DFT results

a KSb₀.₇₅Ta₀.₂₅O₃/potassium tantalate heterostructure (substrate: SrTiO₃(001)) was studied in a dielectric-dependent hybrid + spin-orbit coupling (remark: this method failed a lab check: barrier for electrons), where its CBM of KTaO3 relative to KSb0.75Ta0.25O3 equals 0.634 eV.
Within HSE06 + spin-orbit coupling, Hg0.25Cd0.75Se/Hg0.5625Cd0.4375S on Hg0.5625Cd0.4375S(001) is found to have a CBM of Hg₀.₅₆₂₅Cd₀.₄₃₇₅S relative to Hg₀.₂₅Cd₀.₇₅Se of -0.175 eV, a VBM of Hg₀.₂₅Cd₀.₇₅Se relative to Hg₀.₅₆₂₅Cd₀.₄₃₇₅S of 0.377 eV, a computed energy gap of Hg₀.₂₅Cd₀.₇₅Se of 0.842 eV and a computed energy gap of Hg₀.₅₆₂₅Cd₀.₄₃₇₅S of 1.04 eV.
Within HSE06 + spin-orbit coupling, an Al₀.₁₈₇₅Ga₀.₈₁₂₅As₀.₉₃₇₅Sb₀.₀₆₂₅/GaP₀.₁₂₅As₀.₈₇₅ heterostructure (substrate: AlAs(001)) is found to have a CBM of GaP0.125As0.875 relative to Al0.1875Ga0.8125As0.9375Sb0.0625 of -0.0423 eV, a VBM of Al0.1875Ga0.8125As0.9375Sb0.0625 relative to GaP0.125As0.875 of 0.0195 eV, a computed energy gap of Al₀.₁₈₇₅Ga₀.₈₁₂₅As₀.₉₃₇₅Sb₀.₀₆₂₅ of 1.39 eV and a computed energy gap of GaP0.125As0.875 of 1.37 eV.
a silicon/Ge₀.₃₁₂₅Si₀.₆₈₇₅ heterostructure (substrate: Si(001)) was studied in HSE06 + spin-orbit coupling, where its CBM of Ge0.3125Si0.6875 relative to Si equals 0.0992 eV, its VBM of Si relative to Ge0.3125Si0.6875 equals -0.326 eV, its computed energy gap of Si equals 1.12 eV and its computed energy gap of Ge0.3125Si0.6875 equals 0.896 eV.
a Hg₀.₃₇₅Zn₀.₆₂₅S₀.₆₂₅Se₀.₃₇₅/Zn₀.₂₅Cd₀.₁₈₇₅Mg₀.₅₆₂₅S heterostructure (substrate: GaAs(001)) was studied in HSE06 + spin-orbit coupling, where its CBM of Zn₀.₂₅Cd₀.₁₈₇₅Mg₀.₅₆₂₅S relative to Hg₀.₃₇₅Zn₀.₆₂₅S₀.₆₂₅Se₀.₃₇₅ equals 1.01 eV, its VBM of Hg₀.₃₇₅Zn₀.₆₂₅S₀.₆₂₅Se₀.₃₇₅ relative to Zn₀.₂₅Cd₀.₁₈₇₅Mg₀.₅₆₂₅S equals 0.994 eV, its computed energy gap of Hg₀.₃₇₅Zn₀.₆₂₅S₀.₆₂₅Se₀.₃₇₅ equals 1.56 eV and its computed energy gap of Zn₀.₂₅Cd₀.₁₈₇₅Mg₀.₅₆₂₅S equals 3.57 eV.
an Al₀.₂₅Ga₀.₇₅As₀.₁₈₇₅Sb₀.₈₁₂₅/indium arsenide heterostructure (substrate: AlSb(001)) was studied in HSE06 + spin-orbit coupling, where its CBM of InAs relative to Al₀.₂₅Ga₀.₇₅As₀.₁₈₇₅Sb₀.₈₁₂₅ equals -0.843 eV, its VBM of Al₀.₂₅Ga₀.₇₅As₀.₁₈₇₅Sb₀.₈₁₂₅ relative to InAs equals 0.410 eV, its computed energy gap of Al₀.₂₅Ga₀.₇₅As₀.₁₈₇₅Sb₀.₈₁₂₅ equals 0.608 eV and its computed energy gap of InAs equals 0.175 eV.
β-Al0.25In0.25Ga1.5O3/β-Al0.5In0.5GaO3 on β-Al0.5In0.5GaO3(001) was studied in a dielectric-dependent hybrid + spin-orbit coupling, where its CBM of β-Al₀.₅In₀.₅GaO₃ relative to β-Al₀.₂₅In₀.₂₅Ga₁.₅O₃ equals 0.0367 eV, its computed energy gap of β-Al₀.₂₅In₀.₂₅Ga₁.₅O₃ equals 4.77 eV and its computed energy gap of β-Al₀.₅In₀.₅GaO₃ equals 4.66 eV.
Within HSE06 + spin-orbit coupling, MgS/GaAs on GaAs(110) (remark: this method failed a lab check: barrier for electrons) is found to have a CBM of GaAs relative to MgS of -0.532 eV.
a Mg₀.₈₁₂₅Hg₀.₁₈₇₅S/Al₀.₅₆₂₅In₀.₄₃₇₅P heterostructure (substrate: Ge(110)) was studied in HSE06 + spin-orbit coupling (remark: this method failed a lab check: barrier for electrons), where its CBM of Al0.5625In0.4375P relative to Mg0.8125Hg0.1875S equals 0.178 eV.
In0.5Ga0.5P/In0.375Al0.625As0.4375P0.5625 on GaAs(001) was studied in HSE06 + spin-orbit coupling, where its CBM of In₀.₃₇₅Al₀.₆₂₅As₀.₄₃₇₅P₀.₅₆₂₅ relative to In₀.₅Ga₀.₅P equals 0.0175 eV, its VBM of In₀.₅Ga₀.₅P relative to In₀.₃₇₅Al₀.₆₂₅As₀.₄₃₇₅P₀.₅₆₂₅ equals 0.0413 eV, its computed energy gap of In₀.₅Ga₀.₅P equals 1.94 eV and its computed energy gap of In₀.₃₇₅Al₀.₆₂₅As₀.₄₃₇₅P₀.₅₆₂₅ equals 2.00 eV.
a gallium arsenide/In₀.₂₅Al₀.₁₂₅Ga₀.₆₂₅As₀.₈₇₅P₀.₁₂₅ heterostructure (substrate: GaAs(001)) was studied in HSE06 + spin-orbit coupling, where its CBM of In₀.₂₅Al₀.₁₂₅Ga₀.₆₂₅As₀.₈₇₅P₀.₁₂₅ relative to GaAs equals -0.0281 eV, its VBM of GaAs relative to In₀.₂₅Al₀.₁₂₅Ga₀.₆₂₅As₀.₈₇₅P₀.₁₂₅ equals 0.0239 eV, its computed energy gap of GaAs equals 1.30 eV and its computed energy gap of In₀.₂₅Al₀.₁₂₅Ga₀.₆₂₅As₀.₈₇₅P₀.₁₂₅ equals 1.30 eV.
a Zn₀.₈₁₂₅Cd₀.₁₈₇₅Se₀.₈₁₂₅Te₀.₁₈₇₅/Mg₀.₈₁₂₅Hg₀.₁₈₇₅Se heterostructure (substrate: InP(001)) was studied in HSE06 + spin-orbit coupling, where its CBM of Mg0.8125Hg0.1875Se relative to Zn0.8125Cd0.1875Se0.8125Te0.1875 equals -0.0782 eV, its VBM of Zn0.8125Cd0.1875Se0.8125Te0.1875 relative to Mg0.8125Hg0.1875Se equals 0.757 eV, its computed energy gap of Zn₀.₈₁₂₅Cd₀.₁₈₇₅Se₀.₈₁₂₅Te₀.₁₈₇₅ equals 1.78 eV and its computed energy gap of Mg0.8125Hg0.1875Se equals 2.46 eV.